Simulation summary

Compound & System & Theory & Remark & Mean out-of-plane polar cation–anion displacement δ$_{z}$ in the bulk crystal [Å] \\
\hline
wurtzite Al$_{0.67}$Sc$_{0.33}$N(0001) thin-film capacitor with its top and bottom Pt(111) electrodes shorted together & 8 cation planes thick, ordered alloy with zigzag chains of the rarer cation, fcc Pt strained to fit the film, abrupt single-domain model, with Ta in place of the metal of the electrode's first plane at its top interface, polarized away from the top interface & r2SCAN+rVV10 & not checked against measurements & 0.50 \\
a shorted capacitor of polar (Pca21) Hf0.5Zr0.5O2 (001) between Ti-ended TiN(111) electrodes & 8 cation planes thick, ordered alloy, rock-salt TiN strained to fit the film, single domain, polarization counted from cubic fluorite, with Ge in place of all the outermost cations at its top interface, polarized toward the top interface & r2SCAN+rVV10 & not checked against measurements & 0.29 \\
short-circuited TaN(111)/Hf$_{0.5}$Zr$_{0.5}$O$_{2}$(001)/TaN(111) capacitor with a polar Pca2_1 film and Ta-terminated electrodes & 8 cation planes thick, ordered alloy, rock-salt TaN strained to fit the film, abrupt single-domain model, polarization counted from cubic fluorite, with 1/2 O removed and 1/2 N added for each outermost cation at its top interface, polarized away from the top interface & r2SCAN+rVV10 & not checked against measurements & 0.29 \\